At the r²SCAN level, monoclinic InAl2P3 (C2/m, monoclinic) shows a calculated energy gap of 0.80 eV.
As measured, bulk SiC (4H, P63mc) has a band gap of 3.2 eV (298 K). According to TASK, a nanosheet of rhombohedral SiC (R3m, rhombohedral) (layer count 3) has a calculated energy gap of 2.46 eV.
According to r²SCAN, monoclinic Sr3Ga2As4 (C2/m, monoclinic) has a calculated energy gap of 0.00 eV.
According to LDA, a thin (100)-oriented layer of Sr2NiO3Cl (approx. thickness 8 Å, V instead of the outermost Ni) (remark: doubtful: the gap is so narrow that the bands may be crossed or inverted) has a calculated energy gap of 0.14 eV.
At the HSE06 level, the (11-20) surface of CoOsF6 (R-3) (7.8 Å film) shows a calculated energy gap of 2.05 eV.
At the HSEsol level, the (100) surface plane of orthorhombic Zr3CoGe2 (Pnma, orthorhombic) (10.6 Å slab) shows a calculated energy gap of 0.00 eV.
At the PBEsol level, the (100) surface plane of monoclinic Ni7In3 (C2/m, monoclinic) (13.0 Å slab) shows a calculated energy gap of 0.00 eV.
According to HSE06, monoclinic La3Ni7Cu2 (C2/m, monoclinic) has a calculated energy gap of 0.00 eV.
According to HSE06, the (001) surface plane of orthorhombic Ca2MgO3 (Immm, orthorhombic) (4.9 Å slab) has a calculated energy gap of 2.44 eV.
According to LDA, orthorhombic CeNiSi4 (Cmcm, orthorhombic) has a calculated energy gap of 0.00 eV.
At the HISS level, the (010) surface plane of monoclinic Ga2V2O7 (C2/m, monoclinic) (8.5 Å slab) shows a calculated energy gap of 3.31 eV.
At the HISS level, Pb4Se3 (C2/m) shows a calculated energy gap of 0.00 eV.